Computed values

We ran OFR2 on Fe3Ta2Zr in P4/mmm, tetragonal and found that its electronic DOS in a window of about ±0.2 eV centered on the Fermi energy is 0.672 states/eV per atom, its spin polarization near the Fermi level is 60.26 % and its highest spin moment of any atom is 1.082 Bohr magnetons.
We ran DFT-LDA on LuNi5 in P6/mmm and found that its electronic DOS in a window of about ±0.2 eV centered on the Fermi energy is 1.235 states/eV per atom and its highest spin moment of any atom is 0.000 Bohr magnetons.
When UGeSe in I4/mmm, tetragonal (under uniaxial strain of +1% in the [001] direction) is calculated with mBEEF, the electronic DOS in a window of about ±0.2 eV centered on the Fermi energy is 1.596 states/eV per atom, the spin polarization near the Fermi level is 87.13 % and the highest spin moment of any atom is 2.145 Bohr magnetons. As measured, unstrained UGeSe (UGeTe type, I4/mmm) has an ordered moment of 0.3 μB (for U).
We ran r2SCAN meta-GGA on SnAuSr2 in Amm2, orthorhombic (lattice fixed to that of Sr2AuAl) and found that its electronic DOS in a window of about ±0.2 eV centered on the Fermi energy is 0.661 states/eV per atom, its average band velocity magnitude at E_F is 3.860 10⁵ m/s, its G_Hill is 12.72 GPa, its VRH-averaged elastic modulus E is 34.74 GPa, its Voigt-Reuss-Hill Poisson ratio ν_VRH is 0.365 and its polycrystalline longitudinal elastic wave velocity v_l is 3.054 km/s.
When TaZr2S5Te in Cm, monoclinic (biaxially strained by +1% in the (001) plane, cell otherwise fixed) is calculated with rVV10, the electronic DOS in a window of about ±0.2 eV centered on the Fermi energy is 0.465 states/eV per atom, the elastic strain energy is 1.992 meV/atom and the ⟨σ_∥⟩ (tension positive) is 1.296 GPa.
When Al3NiOs2U3 in P-62m, hexagonal is calculated with r2SCAN meta-GGA, the electronic DOS in a window of about ±0.2 eV centered on the Fermi energy is 1.039 states/eV per atom, the spin polarization near the Fermi level is 48.72 % and the highest spin moment of any atom is 1.779 Bohr magnetons.
We ran SG4 on In2ZnTi3 in P4/mmm, tetragonal and found that its electronic DOS in a window of about ±0.2 eV centered on the Fermi energy is 0.953 states/eV per atom, its G_Hill is 58.50 GPa, its VRH-averaged elastic modulus E is 149.6 GPa, its C11 is 173.8 GPa, its C12 is 73.64 GPa and its C13 is 91.26 GPa.
We ran r2SCAN meta-GGA on a free-standing 2D crystal of Nb2S3Te (-1.6% uniaxial strain along the shortest lattice vector) and found that its electronic DOS in a window of about ±0.2 eV centered on the Fermi energy is 0.780 states/eV per atom, its elastic strain energy is 2.116 meV/atom and its in-plane uniaxial stress (+ tensile, − compressive) is -0.751 N/m.
When TiTaRu2Si4 in P4mm is calculated with LAK, the electronic DOS in a window of about ±0.2 eV centered on the Fermi energy is 0.579 states/eV per atom.
When In2Y6CN in P4/mmm, tetragonal is calculated with LAK, the electronic DOS in a window of about ±0.2 eV centered on the Fermi energy is 0.321 states/eV per atom.
We ran r2SCAN meta-GGA on Ti2Fe in I4/mmm (+1% biaxial strain in the (110) plane) and found that its electronic DOS in a window of about ±0.2 eV centered on the Fermi energy is 1.087 states/eV per atom, its average band velocity magnitude at E_F is 2.577 10⁵ m/s, its elastic strain energy is 1.574 meV/atom and its ⟨σ_∥⟩ (tension positive) is 2.206 GPa.
When Nb5Se2 in I4/mmm, tetragonal is calculated with LDA (VWN), the electronic DOS in a window of about ±0.2 eV centered on the Fermi energy is 0.819 states/eV per atom.